## HgCN2(011) (P2_1/c), top layer Hg, then N, C and N, from the bulk band edges
r2SCAN+rVV10 results
CBM depth below vacuum: 3.67 eV

## Eu(BH4)2 (Pbcn), (010) surface, ending in 2 H over Eu, from the bulk band edges
DFT-r2SCAN results
CBM depth below vacuum: 1.84 eV

## Ba5ZrN4F2 (Amm2), (100) surface, ending in Ba2N over ZrN2, from the bulk band edges
DFT-r2SCAN results
remark: The ionisation energy lies outside the usual range, so it may be wrong
CBM depth below vacuum: 0.50 eV

## B2AsP (P-4m2), (100) surface, ending in BP over BAs, from the bulk band edges
DFT-r2SCAN results
CBM depth below vacuum: 4.13 eV

## luzonite-type InGa3P4(100), top layer half a plane of Ga, then 2 P, from the bulk band edges
DFT-HSE06 results
CBM depth below vacuum: 3.28 eV

## wollastonite (CaSiO3) (P-1), (001) surface, top layer O, then Ca and SiO, from the bulk band edges
DFT-HSE06 results
CBM depth below vacuum: 0.64 eV

## LaAgTeS(10-17) (R-3m), top layer Ag, then La, from the bulk band edges
DFT-HSE06 results
CBM depth below vacuum: 2.51 eV

## Cu2InGaTe4(001) (I-4), top layer half a plane of CuIn, then 2 Te, from the bulk band edges
r2SCAN+rVV10 results
CBM depth below vacuum: 3.92 eV

## GdVO4(101) (I4_1/amd), top layer Gd, then 2 O, from the bulk band edges
DFT-HSE06 results
CBM depth below vacuum: 2.10 eV

## Sr2GeF8(100) (C2/m), top layer Sr, then 3 F, from the bulk band edges
DFT-HSE06 results
CBM depth below vacuum: 0.14 eV

## MgZnO2 (Pna21), (110) surface, ending in ZnO over MgO, from the bulk band edges
DFT-HSE06 results
CBM depth below vacuum: 2.99 eV

## Mg4TiN4(10-1) (P-1), top layer Mg, then N, Mg, N, Mg and MgN, from the bulk band edges
DFT-HSE06 results
CBM depth below vacuum: 1.99 eV

## Zn2SnGeN4(010) (Pmn2_1), top layer Zn2N2, then SnGeN, from the bulk band edges
DFT-HSE06 results
CBM depth below vacuum: 4.14 eV

## molybdenite (MoS2) (P6_3/mmc), (0001) surface, top layer S, then Mo, from the bulk band edges
r2SCAN+rVV10 results
CBM depth below vacuum: 4.47 eV
experiment: MoS2 (P63/mmc): electron affinity = 4 eV

## La3BO3N2(100) (Pnma), top layer O, then O and O, from the bulk band edges
DFT-r2SCAN results
CBM depth below vacuum: 2.98 eV

## La3YO6 (R-3), (21-34) surface, ending in LaO over LaO and La2Y2O8, from the bulk band edges
DFT-HSE06 results
CBM depth below vacuum: 0.01 eV